ordered Hf0.5Zr0.5O2 [#7], +0.5% biaxial strain in the (010) plane
functional: r2SCAN meta-GGA
lattice constant a: 5.160 Å
lattice constant b: 5.181 Å
lattice constant c: 5.339 Å
density: 7.871 g/cm³
mean distance to the nearest neighbour: 2.079 Å
shortest distance from Zr to its first shell of neighbours: 2.046 Å

Mg4GeSiO8 [P3m1]
functional: DFT (PBEsol)
lattice constant a: 5.968 Å
lattice constant c: 4.871 Å
density: 3.602 g/cm³
mean distance to the nearest neighbour: 1.808 Å
shortest distance from Ge to its first shell of neighbours: 1.729 Å
longest distance from Ge to its first shell of neighbours: 1.789 Å